trigonal MgGeTeO$_{6}$ in P$\bar{3}$1c, Ge–Te antisite pair, charge: 0 by DFT-r2SCAN => energy to exchange two nearby atoms 1.37 eV
cubic Zr$_{4}$Pt$_{2}$N in Fd$\bar{3}$m, Pt–Zr antisite pair, charge: 0 by DFT-r2SCAN => energy to exchange two nearby atoms 2.18 eV
CaNi2As2 in I4/mmm, As and Ni on each other's sites, charge: 0 by DFT-r2SCAN => energy to exchange two nearby atoms 2.25 eV
orthorhombic Ta$_{2}$NiS$_{5}$ in Cmcm, Ni–Ta antisite pair, charge: 0 by r²SCAN+rVV10 => energy to exchange two nearby atoms 2.79 eV
monoclinic Ge$_{2}$SiO$_{6}$ in C2/c, Ge–Si antisite pair, charge: 0 by DFT-r2SCAN => energy to exchange two nearby atoms -0.08 eV
tetragonal SrPdSi$_{3}$ in I4mm, Pd–Si antisite pair, charge: 0 by DFT-r2SCAN => energy to exchange two nearby atoms 0.38 eV
marcasite-type RuSb$_{2}$, Ru–Sb antisite pair, charge: 0 by DFT-r2SCAN => energy to exchange two nearby atoms 5.20 eV
orthorhombic TaVMn in Cmcm, Ta–V antisite pair, charge: 0 by DFT-r2SCAN => energy to exchange two nearby atoms 0.36 eV
orthorhombic YIrAl in Pnma, Al–Y antisite pair, charge: 0 by DFT-r2SCAN => energy to exchange two nearby atoms 2.19 eV
tetragonal RuNbO$_{4}$ in I4$_{1}$md, Nb–Ru antisite pair, charge: 0 by DFT-r2SCAN => energy to exchange two nearby atoms -0.10 eV
cubic PtAg$_{3}$ in Pm$\bar{3}$m, Ag–Pt antisite pair, charge: 0 by DFT-r2SCAN => energy to exchange two nearby atoms 0.00 eV
tetragonal ordered Hf$_{0.25}$Zr$_{0.75}$O$_{2}$ in I$\bar{4}$2m, Hf–Zr antisite pair, charge: 0 by DFT-r2SCAN => energy to exchange two nearby atoms 0.00 eV
HgZn2Se3 in Cc, Hg and Zn on each other's sites, charge: 0 by r²SCAN+rVV10 => energy to exchange two nearby atoms 0.05 eV
hexagonal YbHgSn in P6$_{3}$mc, Hg–Sn antisite pair, charge: 0 by DFT-r2SCAN => energy to exchange two nearby atoms 0.56 eV
cubic BaFeO$_{3}$ in Pm$\bar{3}$m, Ba–Fe antisite pair, charge: 0 by r²SCAN+U (remark: ends as another defect, in which an exchanged atom lies far from the site that it was given) => energy to exchange two nearby atoms 5.63 eV
monoclinic Pd$_{3}$Bi$_{2}$S$_{2}$ in C2/m, Bi–Pd antisite pair, charge: 0 by DFT-r2SCAN => energy to exchange two nearby atoms 2.04 eV